Simulation summary

1. CoAu2Zn5 in I4/mmm: DFT (r2SCAN) bulk modulus B0 124 GPa
2. NiZnGa in P42/mmc: DFT (r2SCAN) bulk modulus B0 119 GPa
3. Sc2Pd2Sn in P4/mbm: DFT (r2SCAN) bulk modulus B0 112 GPa
4. Ni2TaIn in Fm-3m: DFT (r2SCAN) bulk modulus B0 194 GPa
5. RhIn3 in P42/mnm: DFT (r2SCAN) bulk modulus B0 88 GPa
6. CaMg4Si3 in P4/mmm: DFT (r2SCAN) bulk modulus B0 59 GPa
7. C13H14MnNO3 in C2: r²SCAN+rVV10 bulk modulus B0 13 GPa
8. La2ZnSi3 in Fmmm: DFT (r2SCAN) bulk modulus B0 88 GPa